Simulation summary

[r2SCAN ΔSCF on r2SCAN+rVV10 geometries] amorphous SiO2 with 2.1 OSiMe3 and 2.1 OH per nm², O atom (in C5H8O2; bonded to H and C; donating an H bond to O) of reacted acetylacetone (enol) (turned into C6H11O2 (with CH3 from the slab, on Si)), coverage 0.69 per nm² (remark: not checked against measurements; one small patch, and a learned potential made the glass; the surface is metastable, as it has a lower form; other products may be lower): O 1s BE shift vs. O bound to H and C in Hacac vapor = -0.95 eV, initial-state part of the O 1s shift (relative to O bonded to H and C in gaseous Hacac) = -0.51 eV, final-state (screening) part of the O 1s shift (relative to O bonded to H and C in gaseous Hacac) = -0.44 eV